Crystal; Space group; Theory; Bulk modulus B [GPa]
Ca3Pd4Ga7; C2/m; r²SCAN; 85